DFT results

We ran r2SCAN on the (011) surface of Ti6Ge5 (Ibam) and found that its E_vac − EF is 4.1 eV. When the (100) surface of cubic CuAl (P2₁3) is calculated with r2SCAN, the E_vac − EF is 4.4 eV. When the (110) surface of tetragonal Zr₃P (P4₂/n) is calculated with r2SCAN, the E_vac − EF is 3.1 eV. When the (001) surface of tetragonal LaRuOsSi₂ (I4̄m2) is calculated with PBEsol, the E_vac − EF is 2.2 eV. When the (0001) surface of rhombohedral Ni₃Ga₄ (R3̄m) (spin polarisation off) is calculated with r2SCAN, the E_vac − EF is 4.7 eV. When the (310) surface of half-Heusler LiGaSn (F-43m) is calculated with r2SCAN, the E_vac − EF is 3.7 eV. We ran r2SCAN on the (0001) surface of InTi4N3 (P63/mmc) and found that its E_vac − EF is 4.5 eV. When the (101) surface of V4Mo3Tc (I4/mmm) is calculated with r2SCAN, the E_vac − EF is 4.1 eV. When the (100) surface of monoclinic TaNi₄IrAuTe₂ (C2/m) (spin polarisation off) is calculated with r2SCAN, the E_vac − EF is 4.1 eV. We ran r2SCAN on the (101) surface of W5Si3-type V₅Si₃ and found that its E_vac − EF is 4.3 eV. When the (010) surface of RuAl3Ge2 (Pbcn) is calculated with r2SCAN, the E_vac − EF is 4.6 eV. We ran r2SCAN on the (101̄7) surface of trigonal Nb₂RePtB₅ (P3̄m1) and found that its E_vac − EF is 4.6 eV.